First-principles data

| Formula | System | Theory | Remark | C_Q (e²qQ/h) of ⁷¹Ga [MHz] |
|---|---|---|---|---|
| amorphous multicomponent oxide with In, Ga and Zn cations in a mole ratio of 10:1:1 | Ga atom (bonded to 4 O; 2.92 Å from the defect) at interstitial H (charge -1; as H on metal; nearest metals In at 1.8 Å, In at 2.1 Å, Ga at 2.9 Å, In at 3.6 Å and In at 3.7 Å) | LAK on r2SCAN geometries | such values missed their lab check; a learned potential made the glass; usually not the lowest form at this charge | 21.7 |